Calculated properties

crystal & symmetry & functional & result \\
\hline
spinel Co2ZnO4 & - & r²SCAN & density 6.27 g/cm³; energy above the lowest-energy combination of other phases -58 meV atom⁻¹; cohesive energy (E_coh) 4.68 eV/atom \\
Cs3As6P & P41 & r²SCAN+rVV10 & density 3.95 g/cm³; energy above the lowest-energy combination of other phases 11 meV atom⁻¹; cohesive energy (E_coh) 2.92 eV/atom \\
AlHF2 & C2/c & r²SCAN & density 2.68 g/cm³; energy above the lowest-energy combination of other phases 31 meV atom⁻¹; cohesive energy (E_coh) 4.49 eV/atom \\
CuHfZr3Ta3O16 & P1 & r²SCAN & density 8.41 g/cm³; cohesive energy (E_coh) 7.21 eV/atom \\